| compound | case | method | remark | result |
|---|---|---|---|---|
| interstitial oxygen just below the copper (111) surface | 5 O adatoms per cell (9.9 nm⁻²), the most weakly bound one moved to its preferred site between 2.15 and 4.3 Å deep while the rest remain adsorbed | rev-vdW-DF2 | the layer reconstructs the surface, and other reconstructions may be lower; a whole plane shifted sideways, so it may depend on the slab's size; metastable, as a structure with a displaced host atom lies lower | maximum displacement of a substrate atom due to all O atoms in the supercell 1.41 angstrom; host deformation energy E_def (per cell, all O atoms combined) 3.93 eV |
| interstitial nitrogen just below the ruthenium (10-11) surface | N adlayer at 4.5 at./nm² (3 at./cell), most weakly held atom buried at its energetically preferred site no more than 2.15 Å down, rest of the layer still on the surface | rev-vdW-DF2 | - | maximum displacement of a substrate atom due to all N atoms in the supercell 0.88 angstrom; host deformation energy E_def (per cell, all N atoms combined) 1.68 eV |
| atomic C on the Ni-terminated δ-Ni2Si(100) surface | axis order b < a < c, 1.9 nm⁻² of C, ground-state site | rev-vdW-DF2 | - | maximum displacement of the host atoms 0.47 angstrom; lattice distortion energy of the host 0.35 eV |
| subsurface interstitial F under the Rh(110) surface | 1.6 F atoms/nm², most stable site 2.15 to 4.3 Å deep | rev-vdW-DF2 | - | maximum displacement of the host atoms 0.66 angstrom; lattice distortion energy of the host 2.91 eV |